DFT results

LiSnVO₄ [No. 74] by r2SCAN+U+rVV10 => K_0 122 GPa
Cd₂Sn₂As₃N [No. 5], (100) surface plane by r2SCAN => surface formation energy 0.6 J m-2
NaCaBN₂ [No. 119] by HSE06 => computed E_g 3.0 eV
V₄O₉ [No. 62] by r2SCAN+U => shear modulus 47 GPa, modulus of elasticity 123 GPa
Hf3ZnO [Cmcm] by the RPA on the bulk modulus (on r2SCAN's orbitals) => RPA bulk modulus 158.7 GPa
Sr4CaCl10 [Immm] by r2SCAN => shear modulus 14 GPa, modulus of elasticity 38 GPa
Mn₂Pb [No. 63] by r2SCAN => computed E_g 0.0 eV
Mn3(AsO4)2 [P21/c], (011) surface by r2SCAN+U => surface formation energy 0.5 J m-2